cobalt (Co) (P6/mmm), (0001) facet, d$_{slab}$ = 8.0 Å; DFT (LDA); density of states within about 0.2 eV of the Fermi energy: 1.153 states/eV per atom; spin polarization P close to the Fermi level: -64.63 %; highest spin moment of any atom: 1.864 μ_B
MgCoZn$_{11}$ (P$\bar{1}$), neutral Zn vacancy (next to 2 Co and 8 Zn), 26-atom simulation cell, with respect to the elemental phases; DFT-PBEsol; formation energy E$_f$: 0.74 eV
Ca3Mg4Sc (P4/mmm), (110) surface, 5.3 Å film; MS-B86bl; work function: 2.95 eV
RuAg$_2$S$_2$F$_4$ (C2/m); DFT (LDA); formation enthalpy: -1.24 eV/atom
Ca2LaTaO6 (C2/m); DFT-PBEsol; isotropic aggregate V$_S$: 2.989 km s⁻¹; θ$_D$ from elastic constants: 413.4 K
La$_2$Pd$_4$AuSb$_3$ (C222); DFT-HSE06; density of states within about 0.4 eV of the Fermi energy: 0.313 states/eV per atom
Ta$_3$AlC$_2$ MAX phase, Pt at the Al position, 1 of 8 replaced; DFT-r2SCAN; density of states within about 0.4 eV of the Fermi energy: 0.323 states/eV per atom
zinc germanate (Zn$_2$GeO$_4$) (I$\bar{4}$2d); DFT-r2SCAN; strong-absorption onset (α = 10 μm⁻¹): 3.977 eV; optical reflectance for 589 nm light: 10.47 %; n(589 nm): 1.957; Im(ñ) at 589 nm: 0.000; n(193 nm): 1.992; Im(ñ) at 193 nm: 0.362; vs measured: Zn2GeO4 (hexagonal, R-3): refractive index = 1.769 (at 589 nm, in the basal plane)
ordered Cd$_{0.5}$Zn$_{0.5}$O (I$\bar{4}$2d), neutral Zn vacancy, 32-atom simulation cell, with respect to the elemental phases; PBEsol+D3(BJ) (remark: doubtful: it includes the strain energy of another functional's geometry); formation energy E$_f$: 6.34 eV
lithium niobate-type zinc metagermanate, Co at the Zn position, 1 of 8 replaced; r2SCAN+rVV10 (remark: doubtful: it includes the strain energy of another functional's geometry); ΔE$_{sub}$: 1.05 eV
ordered Na$_{1.5}$Li$_{0.5}$MnBr$_2$Cl$_2$ (Pm); DFT-PBEsol; longitudinal sound speed in the polycrystalline material: 3.176 km s⁻¹; isotropic aggregate V$_S$: 1.816 km s⁻¹; θ$_D$ from elastic constants: 205.6 K
CaAuBiSe$_3$ (P2$_1$/m), (010) facet, d$_{slab}$ = 8.1 Å; HSEsol; calculated smallest valence-to-conduction band gap at the same k-point: 1.790 eV
TlInF$_3$ (C2/m), (110) facet, d$_{slab}$ = 8.4 Å; DFT (LDA) (remark: doubtful: it includes the strain energy of another functional's geometry); surface energy γ: 0.36 J m-2
KTlCdSnTe$_4$ (I222); DFT-r2SCAN; formation enthalpy: -0.60 eV/atom
YTlGeBr$_6$, (11$\bar{2}$0) slab, ~14 Å thick, indexed on the ordered crystal's axes, outermost Br replaced by I; HISS; valence band maximum below the vacuum level: 7.11 eV
Ba$_6$PtAu$_2$P (R3), neutral Au antisite on the P site, 40-atom simulation cell, with respect to the elemental phases; DFT-PBEsol; formation energy E$_f$: 0.47 eV
In$_3$Au$_2$P$_5$ (C2/m); DFT-PBEsol; volume: 18.9 A^3/atom
Sr$_2$Zn$_2$Sb$_2$O (P6$_3$/mmc), neutral Sr vacancy (3-fold site), supercell of 42 atoms; r2SCAN+D3(BJ)-ATM (remark: doubtful: the moment doesn't fit the electron count, so bands are partly filled on this k-mesh); net spin magnetization integrated over the cell: 0.889 μ_B; highest spin moment of any atom: 0.048 μ_B
AgBi$_2$S$_3$F (P2$_1$/m), (010) facet, d$_{slab}$ = 5.9 Å; r2SCAN+D4; electron affinity (EA): 4.14 eV
TaWSi$_4$ (C2/m), Sb at the Si position (next to 5 Si, 4 Ta and 1 W), 1 of 24 replaced; DFT-PBEsol; density of states within about 0.4 eV of the Fermi energy: 0.244 states/eV per atom
K$_2$TeI$_4$ (I4/mmm), neutral I vacancy, supercell of 28 atoms; DFT (LDA); net spin magnetization integrated over the cell: 1 μ_B; highest spin moment of any atom: 0.269 μ_B
Hf2ZrS4Se2 (P3m1), I substituting for Se (next to 3 Hf), 1 in 8; r2SCAN+D3(BJ) (remark: doubtful); net spin magnetization integrated over the cell: 0.267 μ_B; highest spin moment of any atom: 0.032 μ_B
V$_{12}$AlSn$_3$ (Fm$\bar{3}$); DFT-PBEsol; longitudinal sound speed in the polycrystalline material: 5.398 km s⁻¹; isotropic aggregate V$_S$: 1.962 km s⁻¹; θ$_D$ from elastic constants: 272.5 K
Bi$_4$Ta$_2$O$_{11}$ (P$\bar{1}$), P at the O position (site 4 of 11), 1 of 22 replaced; BLYP (remark: doubtful: it includes the strain energy of another functional's geometry); ΔE$_{sub}$: 5.50 eV